DFT results

* Ni7Zr2 (space group C2/m), r²SCAN meta-GGA geometry, axes labelled b, c, a from longest to shortest: PBEsol + Boltzmann transport with a constant relaxation time (remark: the same calculation in r2SCAN missed its lab check on Hall coefficients for a constant mean free path) ordinary weak-field Hall coefficient at 295 K (negative if electron-like) (averaged over directions) 2.36 ×10⁻¹⁰ m³/C